formula	space group	case	functional	remark	mean lattice thermal conductivity in r2SCAN with dispersion forces at 300 K [W/(m K)]	lattice thermal conductivity in its worst direction at 300 K by the Boltzmann equation in r2SCAN [W/(m K)]	ratio of the best direction's lattice thermal conductivity to the worst's at 300 K by the Boltzmann equation in r2SCAN
Cu2InS3	Cc	temperature: 300	Boltzmann equation in r2SCAN+rVV10	without scattering by electrons; metallic, and in good metals electrons carry most of the heat; the lattice part leaves out scattering by electrons, so may be too high	12.63	11.99	1.11